DFT results

According to PET-OMat-S (machine-learned potential), the chromium cobalt antimonide CrCoSb<sub>4</sub> [#10] (remark: without LO-TO splitting) has a top zone-centre optical mode of 270 cm^-1. According to PBEsol, the rubidium barium zinc fluoride Rb<sub>2</sub>BaZnF<sub>6</sub> [#123] (remark: without LO-TO splitting) has a top zone-centre optical mode of 567 cm^-1. At the PBE+D3(BJ) level, ordered In<sub>0.5</sub>Al<sub>0.5</sub>Sb [#115] (-1% uniaxial strain along [100]) (remark: without LO-TO splitting) shows a top zone-centre optical mode of 315 cm^-1. At the Stillinger-Weber (force field) level, ordered Cd<sub>0.5</sub>Hg<sub>0.5</sub>S [#115] (on the lattice of CdHgSe2) (remark: without LO-TO splitting) shows a top zone-centre optical mode of 332 cm^-1. According to MACE-MPA-0 (machine-learned potential), GeAl<sub>2</sub>HfO<sub>6</sub> [#123] (remark: without LO-TO splitting) has a top zone-centre optical mode of 849 cm^-1. At the PET-OMat-S (machine-learned potential) level, intermetallic RuRh<sub>4</sub>Al<sub>5</sub> [#83] (remark: without LO-TO splitting) shows a top zone-centre optical mode of 372 cm^-1. According to PBE, the sodium silver selenide NaAgSe [#129] (+1.5% biaxial strain in the (001) plane) (remark: doubtful: the pseudopotential, basis or grid may have caused an error; without LO-TO splitting) has a top zone-centre optical mode of 165 cm^-1. At the r2SCAN+rVV10 level, SnPbO2 [P4mm] (remark: without LO-TO splitting) shows a top zone-centre optical mode of 457 cm^-1. At the MACE-MPA-0 (machine-learned potential) level, wurtzite BeO (remark: without LO-TO splitting) shows a top zone-centre optical mode of 853 cm^-1. In experiments on it, the highest zone-centre phonon is 1097 cm⁻¹ (bromellite, Raman). According to PBE, intermetallic TiNbMo<sub>2</sub> [#12] (+1.5% shear strain between [001] and [010]) (remark: without LO-TO splitting) has a top zone-centre optical mode of 252 cm^-1. According to PET-MAD-S 1.6+D3(BJ) (machine-learned potential), InGaO<sub>3</sub> II (remark: without LO-TO splitting) has a top zone-centre optical mode of 681 cm^-1. At the PBEsol level, K2SbNbO6 [Pmm2] (remark: without LO-TO splitting) shows a top zone-centre optical mode of 794 cm^-1. At the PBEsol level, Al<sub>3</sub>NPAs [#156] (-1% biaxial strain in the (0001) plane) (remark: without LO-TO splitting) shows a top zone-centre optical mode of 666 cm^-1. At the PBEsol level, a 2D form of tungsten sulfide WS<sub>2</sub> (+1% biaxial strain in its plane) (remark: without LO-TO splitting) shows a top zone-centre optical mode of 436 cm^-1. At the MACE-MPA-0 (machine-learned potential) level, GeS [#160] (remark: without LO-TO splitting) shows a top zone-centre optical mode of 202 cm^-1. At the PBE level, ScSi<sub>2</sub>NbO<sub>8</sub> [#119] (on the lattice of LuSi2NbO8) (remark: without LO-TO splitting) shows a top zone-centre optical mode of 961 cm^-1. At the LDA level, Heusler TiRu2Al [Fm-3m] (remark: without LO-TO splitting) shows a top zone-centre optical mode of 337 cm^-1. According to PET-OMAD-S (machine-learned potential), L12 PdCu<sub>3</sub> [#221] (+1% biaxial strain in the (111) plane) (remark: without LO-TO splitting) has a top zone-centre optical mode of 243 cm^-1. According to MACE-MPA-0 (machine-learned potential), Cd<sub>6</sub>S<sub>3</sub>SeTe<sub>2</sub> [#25] (remark: without LO-TO splitting) has a top zone-centre optical mode of 245 cm^-1. According to rigid-ion Morse (force field), ZrGeSi<sub>2</sub>O<sub>8</sub> [#82] (remark: without LO-TO splitting) has a top zone-centre optical mode of 1003 cm^-1. According to rev-vdW-DF2, intermetallic Ag<sub>3</sub>Zn [#221] (on the lattice of Pt3Zn) (remark: without LO-TO splitting) has a top zone-centre optical mode of 219 cm^-1. According to PBE, the silver copper chloride Ag<sub>3</sub>CuCl<sub>4</sub> [#166] (remark: without LO-TO splitting) has a top zone-centre optical mode of 193 cm^-1. At the PET-OMat-S (machine-learned potential) level, hcp Zn [P63/mmc] (-2% uniaxial strain along [0001]) (remark: without LO-TO splitting) shows a top zone-centre optical mode of 178 cm^-1. When unstrained Zn (hcp, P63/mmc) is measured, the highest zone-centre phonon is 4.57 THz, or 152 cm⁻¹ (80 K, Γ3+ mode). At the PBEsol level, the niobium oxide Nb<sub>2</sub>O<sub>5</sub> [#59] (remark: without LO-TO splitting) shows a top zone-centre optical mode of 964 cm^-1. When Nb2O5 (H, P2/m) is measured, the highest zone-centre phonon is 995 cm⁻¹ (298 K).